formula & symmetry & system & method & remark & result \\
\hline
dissociation of adsorbed IrF into adsorbed Ir and F on Ir(111) with 16.5 preadsorbed Si atoms per nm² & - & surface cell area 1.03 nm² & rev-vdW-DF2 & this method missed its lab check on clean surfaces' barriers; the surface itself rearranges; the layer has a lower arrangement that the search missed; the barrier may be far too high, as the path may not begin at the reactant's lowest pose; counts from the reactant's rearranged layer; the top may be too high, as its layer is in a higher form than the reactant's; the layer is metastable & E$_a$,rev (from separately adsorbed products) 1.97 eV \\
Rh_3 cluster on α-cristobalite SiO$_2$(101) (4.9 Si-H/nm²) & - & putative global minimum, including any reaction with the surface & PBEsol & the same calculation in r2SCAN+rVV10 missed its lab check; it reacts with the surface, and a lower structure may well be missing & island binding energy per atom with respect to well-separated adatoms (> 0 if bound) 1.26 eV; energy per atom above the bulk-metal reference 2.10 eV; E$_{bind}$ per atom, free-atom reference (positive = stable) 4.57 eV \\
(001) CuCl$_2$ surface & - & reaction Cu(NMe3)* + 2 Cl* → Cu vacancy + CuCl2(NMe3)(g) at a top Cu atom (originally bonded to 4 Cl), 1.67 nm² surface cell & RPBE//r2SCAN+rVV10 & not checked against measurements; a lower magnetic state may exist; a state may be metastable; its electronic state is in doubt & desorption energy (E$_{des}$) of the etch product 0.07 eV \\
a-Ga$_2$O$_3$ & - & O atom (bonded to 3 Ga; 3.16 Å from the defect) at an O vacancy holding one H (charge +1; as H on metal; the missing O was bonded to 3 Ga; nearest metals Ga at 1.8 Å, Ga at 1.8 Å, Ga at 2.6 Å, Ga at 3.1 Å and Ga at 3.4 Å) & HSE06 on r2SCAN geometries & such values missed their lab check; a learned potential made the glass & ¹⁷O quadrupolar coupling constant C_Q 6.92 MHz \\
gas-phase dissociation Ta(NtBu)(OH)3 → Ta(NtBu)(OH)2 + OH & - & - & r2SCAN-D4//ωB97X-D3(BJ) & not checked against measurements & bond dissociation energy at 0 K 5.37 eV \\
a-InGaZnO$_4$ & - & In atom (bonded to 5 O and 1 H; to 6 O without the defect; 2.22 Å from the defect) at an O vacancy holding two H (charge +2; as one H on metal and a hydroxyl; the missing O was bonded to 3 In and 1 Ga; nearest metals In at 2.1 Å, In at 2.2 Å, Ga at 2.3 Å, In at 2.4 Å and Ga at 3.4 Å) & r2SCAN & not checked against measurements; a learned potential made the glass; without the cell's charged background, about 0.2 eV higher per unit of positive charge; with the core hole its sign may differ & initial-state In 1s binding energy relative to the average for indium in the defect-free film 0.28 eV; change in the atom's initial-state In 1s binding energy on introducing the defect 0.52 eV \\
bare Ru(0001) slab & - & C atom (bonded to 3 H and N; one of 2 alike) of intact adsorbed SiMe3(NMe2), surface coverage 0.99 nm⁻² & r2SCAN ΔSCF on r2SCAN+rVV10 geometries & not checked against measurements & C 1s core-electron binding energy shift (ΔCEBE) from C with 3 H and one N as bonded neighbours in an isolated DMATMS molecule, adsorbate-free work function added -0.57 eV; initial-state C 1s binding-energy shift vs. C bound to 3 H and N in gas-phase (dimethylamino)trimethylsilane, after adding the adsorbate-free substrate's work function 2.08 eV; final-state contribution to the C 1s core-level shift relative to C bonded to 3 H and N in gas-phase SiMe3(NMe2) (work function of the adsorbate-free surface added) -2.65 eV \\
perovskite CaZrO3 & - & (110) film at -2% biaxial strain, space group Pnma, pseudocubic axes a ≤ b, single domain at 0 K and fixed strain & r2SCAN+rVV10 with PBEsol's Born charges and ε∞ & not checked against measurements & lowest principal value of the static dielectric constant κ 28.0; principal static dielectric constant ε$_2$ (ε$_1$ ≤ ε$_2$ ≤ ε$_3$) 29.3; highest principal value of the static permittivity tensor 35.1 \\
fcc Cu(111) covered by a random lattice gas of Cu adatoms at 0.75 monolayer coverage & - & 2-sample average, 89 Å² lateral cell & r2SCAN + Boltzmann transport & this method missed its lab check & fraction of drift momentum lost in surface scattering, 1 - p (0 if specular) 0.496; resistivity increase due to surface scattering times film thickness, per surface, for thick films 5.78 μΩ cm nm \\
Mo(110) (clean surface) & - & reaction Mo(NMe2)4 → C8H23MoN4* + H* (by C-H scission; Mo(NMe2)4 = tetrakis(dimethylamido)molybdenum), 1.12 nm² supercell & r2SCAN+rVV10 & other bonds change too & C–H separation at the saddle point for the bond that breaks 1.52 Å; lower bound on ν$_{imag}$ of the transition state 979 cm⁻¹ \\
fluorine–rhodium neutral-atom pair in isolation & - & state: lowest found, energy reference: free atoms & scalar-relativistic CCSD(T) & not checked against measurements & interaction energy ΔE$_{int}$ at 1.3 Å 7.382 eV; interaction energy ΔE$_{int}$ at 1.4 Å 2.420 eV; interaction energy ΔE$_{int}$ at 1.5 Å -0.558 eV; interaction energy ΔE$_{int}$ at 1.6 Å -2.338 eV \\
H-covered, 2×2-reconstructed InP(001) surface & - & reaction CH3(g) + H* → CH4(g) (abstraction by a radical) at a surface P atom, one hydrogen bonded to each dimer, in-plane cell area 1.39 nm² & transition-state theory on r2SCAN+rVV10 & this method missed its lab check on barriers & base-10 logarithm of the per-site rate (s⁻¹, per free site) of barrier crossing from the gas at 1 Torr and 400 °C 4.5; base-10 logarithm of the per-site rate (s⁻¹, per free site) of barrier crossing from the gas at 1 Torr and 550 °C 4.5; base-10 logarithm of the per-site rate (s⁻¹, per free site) of barrier crossing from the gas at 1 Torr and 700 °C 4.6 \\
near-interface V_O at the 4H-SiC(0001)/Al$_2$O$_3$ interface & - & interface 2, 4H-SiC (000$\bar{1}$) (C face)/amorphous Al$_2$O$_3$, d = 5.3 Å into the Al$_2$O$_3$, site bonded to 3 Al atoms & HSE06 & one site in one model; not converged with the cell's size; a lower structure may be missing; this method missed its lab check; includes rebonding & mass-weighted displacement ΔQ between charge states +2 and 0 10.4 amu^½ Å \\
gas-phase ion-pair formation e⁻ + InH(NEtMe) → In(NEtMe)⁺ + H⁻ + e⁻ & - & - & PBE0-D3(BJ)//ωB97X-D3(BJ) & not checked against measurements & thermochemical threshold at 0 K 7.16 eV \\
fluorinated α-phase Al$_2$O$_3$(0001) with 15.3 F per square nanometre & - & ligand transfer F* + HBr → Br* + HF, which hands Br to a top Al atom (originally bonded to 3 O and 3 F), 1.37 nm² surface cell & rev-vdW-DF2//r2SCAN+rVV10 & not checked against measurements & E$_{ads}$ before reaction (negative = bound) -0.13 eV; reaction energy from the separated reactants to the separated products 1.40 eV; reaction energy before product desorption, relative to the separated reactants 1.32 eV; desorption energy of the volatile product 0.08 eV \\
Σ19 (32-50) twin boundary in WC-type WC & - & - & RPBE & not checked against measurements & work of separation, W$_{sep}$ 3.80 J m-2 \\
the gas-phase dissociative electron attachment e⁻ + TiOI → TiI + O⁻ & - & - & ωB97M-V//ωB97X-D3(BJ) & not checked against measurements; unsure, as CCSD(T) disagrees & thermochemical threshold at 0 K 5.48 eV \\
sp²-bonded amorphous BN & - & reaction B-N + H2 → B-H + H-N of one molecule with one B-N bond, mean value for 3 representative bonds & r2SCAN on r2SCAN+rVV10 geometries & the same calculation in r2SCAN+rVV10 missed its lab check on reaction energies; the glass is a bond-switching model; at some sites the attacked bond doesn't fully break & E(product) − E(empty glass) − E(free molecule) 0.55 eV \\
molybdenum disilicide (MoSi$_2$) & #139 & Ar incorporated on the Si sublattice & RPBE + defect scattering theory & not checked against measurements; only the initial slope, as a whole at.% may add far less; may not be converged with the cell's size & Tr(Δρ$_0$)/(3c) (c → 0) 189 μΩ cm per at.% \\
decomposition CH$_3$C(CH$_2$)OH* → CH$_3$C(CH)OH* + H* over MnP-structured RhSi (011), Si termination, axes b < a < c & - & - & harmonic transition-state theory on rev-vdW-DF2 & this method missed its lab check on barriers & log10(k$_f$/s⁻¹) at 200 °C 7.2; log10(k$_f$/s⁻¹) at 300 °C 8.2; log10(k$_f$/s⁻¹) at 400 °C 9.0; log10 of the backward rate constant in site⁻¹ s⁻¹ at 300 °C and unit coverages 7.9; log10 of the reactive sticking probability at 300 °C -0.1 \\
amorphous oxide of Ga and Zn in the atomic ratio 2:1 & - & Zn atom (neighbours O at 1.92, 1.93, 1.95 and 2.23 Å; nearest metal Ga at 2.93 Å; 3.97 Å from the defect) at an O vacancy (charge +1; the missing O was bonded to 3 Ga; nearest metals Ga at 1.5 Å, Ga at 2.0 Å, Ga at 2.9 Å, Zn at 3.4 Å and Ga at 3.5 Å) & LAK on r2SCAN geometries & a learned potential made the glass; this form is never the stable one in HSE06 & s-like net spin within the atom's PAW radius 0.002 electrons; p-orbital spin population in the atom's PAW sphere 0.002 electrons; spin-up minus spin-down d occupation in the atom's PAW sphere 0.001 electrons \\
gaseous Co(CO)(NO)(CNMe)⁻ & - & doublet, anion of: carbonyl(methyl isocyanide)(nitrosyl)cobalt & ωB97X-D3(BJ) & - & Hirshfeld spin population on the nitrosyl ligand 1.33; Hirshfeld spin population on the methyl isocyanide ligand 0.48 \\
gas-phase reaction CH3CH2OH + SiH(NH2)3 → H2 + Si(NH2)3(OCH2CH3) & - & second reactant: a molecular model of a hydride on nitride; surface modeled: silicon nitride & CCSD(T)//ωB97X-D3(BJ) & not checked against measurements & ΔH$_{rxn}$ at 298 K -112.5 kJ mol⁻¹ \\
one added water molecule (whole or as two hydroxyls) in amorphous Ga-Zn oxide (Ga:Zn = 1:5) & - & at a site beside a void where it rests at charge 0 as two hydroxyls, with O bonded to Ga at 1.83 Å, Zn at 1.89 Å, and O bonded to Zn at 1.97 Å, Zn at 2.07 Å, Fermi level at the conduction band minimum, against water vapour & HSE06 (relaxed in HSE06) & a learned potential made the glass; not checked against measurements, and a related check on crystals missed; without dispersion; one site in one model; includes a lasting rearrangement of the glass & defect formation energy E^f[X^q] for q = 0 -0.73 eV \\